| crystal | symmetry | system | theory | remark | result |
|---|---|---|---|---|---|
| Ga5P4Sb | R3m | at 1.5 GPa | GW (G₀W₀@r2SCAN) | doubtful | calculated minimum direct band gap 0.869 eV |
| ordered CoPSe$_{0.25}$S$_{0.75}$ | No. 146 | - | optPBE-vdW | - | enthalpy of formation -0.56 eV/atom |